Crystal & Case & Theory & Remark & O 1s binding energy shift in the initial-state approximation, relative to the O mean in the pristine film [eV] & Initial-state ΔBE(O 1s) vs. the same atom without the defect [eV] \\
\hline
amorphous phase of InGaZnO$_{4}$ (270 K/ps quench) & O atom (bonded to 1 In, 2 Ga and 1 Zn; 2.90 Å from the defect) at an O vacancy (charge 0; the missing O was bonded to 2 In and 1 Ga; nearest metals Ga at 1.7 Å, In at 2.0 Å, In at 2.5 Å, Zn at 2.9 Å and In at 3.0 Å) & DFT (r2SCAN) & not checked against measurements; a learned potential made the glass; with the core hole its sign may differ & 0.71 & 0.05 \\